First-principles data

With PBEsol, we obtain for a neutral Al vacancy (8-fold site) in Rh3CoAl4 (P4/mmm) (32-atom cell) an electronic DOS in a window of about ±0.4 eV centered on the Fermi energy of 0.281 states/eV per atom, a cell spin magnetic moment of 0.000 μ_B and a largest atomic spin magnetic moment of 0.000 μ_B.